First-principles data

Task: estimate the r2SCAN result for Sr₄GaSn₃ in Pmm2.
Answer: formation energy -0.74 eV per atom

Task: estimate the r2SCAN result for a (101)-oriented surface of Ag₂HgGeSe₃S in P1.
Answer: surface energy 0.27 J/m²

Task: estimate the r2SCAN result for the (11-22) surface of Y10Ge3Si3 in P-62m.
Answer: surface energy 1.26 J/m²

Q: What does PBEsol give for Hf2CSb in P63/mmc?
A: The volume is 16.9 Å³ per atom.

Task: estimate the HSE06 result for Ho2TeSe2 in Immm (remark: 4f levels left out).
Answer: computed least direct gap 2.62 eV

Q: What does r2SCAN+D4 give for ScSbTe3 in Pnma?
A: The density is 5.57 g/cm³ and the energy above competing phases is 19 meV/atom.

Q: What does r2SCAN give for the (010) surface of Mg2ZrIn3 in Cmmm?
A: The work function is 3.99 eV.

Q: What does r2SCAN+U give for SrMnTeO6 in P312?
A: The free path beyond which half of the heat is carried at 300 K by the Boltzmann equation in r2SCAN+U is 35.9 nm and the share of the heat-carrying phonons' scattering that is by four-phonon collisions at 300 K by the Boltzmann equation in r2SCAN+U is 5.0 %.

Q: What does r2SCAN give for ScCoRu in Imma?
A: The bulk modulus is 158 GPa.

Task: estimate the HSE06 result for Bi₃ScS₆ in R3̄.
Answer: computed least direct gap 2.36 eV

Task: estimate the Eliashberg theory (on r2SCAN's linear response, with PBEsol's spin-orbit correction) result for Ta₃Se₂ in I4/mmm.
Answer: product of λ and the phonons' mean square energy in r2SCAN, with any correction for spin-orbit coupling 135 meV² and logarithmic mean energy of the phonons that couple in r2SCAN, with any correction for spin-orbit coupling 13.2 meV

Task: estimate the HSE06 result for FeO in C2/c.
Answer: free path beyond which half of the heat is carried at 300 K by the Boltzmann equation in HSE06 15.7 nm and share of the heat-carrying phonons' scattering that is by four-phonon collisions at 300 K by the Boltzmann equation in HSE06 8.2 %